First-principles data

Cs2ReCl6 (Fm-3m)
functional: PBE0@PBE
largest spin moment on one atom: 2.167 μB

Tl3PBr6 (Fm-3m), at 1 GPa
functional: PBE0@PBE
calculated smallest direct gap: 1.444 eV

TiNi3Al2 (P-3m1)
functional: DFT (PBE)
volume: 12.6 Å³ per atom

WSSe (P-6m2)
functional: PBE+D3(BJ)
volume: 18.6 Å³ per atom

SnPb8Si (Cm)
functional: r2SCAN meta-GGA
formation energy: 0.22 eV per atom

Sc2GaN3 (P-3m1), -0.5% biaxial strain in the (0001) plane
functional: DFT (PBEsol)
energy relative to the unstrained cell: 0.980 meV/atom
mean in-plane stress, positive in tension: -2.565 GPa

YSc3Ga3N7 (R3m)
functional: r2SCAN meta-GGA
mean electron effective mass: 0.41 electron masses

Sc2AlP3 (P-6m2), at 2.5 GPa
functional: DFT (PBEsol)
volume: 17.4 Å³ per atom